HSE06 on r²SCAN geometries run on InGaZnO4 (amorphous, low density, 4.75 g/cm³), O atom (bonded to 2 In and 1 Ga; 3.52 Å from the defect) at an O vacancy holding one H (charge -1; as H on metal; the missing O was bonded to 3 In; nearest metals In at 2.0 Å, In at 2.6 Å, In at 2.9 Å, Zn at 3.1 Å and In at 3.6 Å) (remark: such values missed their lab check; a learned potential made the glass; metals trap two of the electrons, and in HSE06 such forms are almost never as stable as charge +1) finished: ¹⁷O C_Q = -4.37 MHz